{"formula": "zinc-blende ZnSe (110) surface", "case": "6.0 Å film", "xc": "rev-vdW-DF2", "theoretical energy gap [eV]": 1.86, "experiment": "bulk ZnSe (F-43m): band gap = 2.67 eV (300 K, direct)"}